With PET-OMAD-S (machine-learned potential), we obtain for a neutral Li interstitial in rock-salt YSb in Fm-3m (32-atom cell, Y-rich) a formation energy of 0.04 eV. Calculations on a neutral Pt vacancy in TiPtSi in I-4m2 (under -0.8% of biaxial strain in the (001) plane (on the ordered crystal's own axes), 24-atom cell, from the pure elements) with GGA-PBE yield a formation energy of 3.32 eV.